substitutional B on the C site with added H near the SiO₂/4H-SiC{0001} interface, depth 6.4 Å in the 4H-SiC, SiO₂ on Si-face (0001), interface 1 by r2SCAN (remark: one site in one model; the passivant doesn't stay bonded at the defect; the same calculation in HSE06 missed its lab check) -> transition level above valence band of 4H-SiC (0/-2) 2.38 eV